First-principles data

r2SCAN meta-GGA run on Ta2NbC3 [P-3m1], (10-10) face, 8.2 Å thin film finished: work function = 4.20 eV
r2SCAN meta-GGA run on Ag2HgGeSSe3 [Cm], Sn_Ge, 1/4 substitution finished: lattice constant a = 8.266 Å, lattice constant b = 8.352 Å, lattice constant c = 7.284 Å, mean distance from the doped site to its 4 nearest neighbours = 2.522 Å, change in volume per atom = 1.579 %
HSE06 hybrid DFT run on V6AlFeN2 [Amm2] finished: density of states within about 0.4 eV of the Fermi level = 0.520 states/eV per atom, energy of mixing from V3FeN and V3AlN in the Cmcm structure = 11.41 meV/atom
r2SCAN meta-GGA run on MgAcReO6 [P312], Re_i[0], 27-atom simulation cell finished: largest shift of a host atom = 2.706 Å